PBEsol gives Mg at the (11-22)[1-100] symmetric tilt grain boundary in hcp Ru (one solute atom per 0.95 nm²) (remark: the same calculation in r2SCAN missed its lab check) a minimum segregation energy over all sites, relative to a substitutional site in bulk Ru (negative if bound) of -0.50 eV.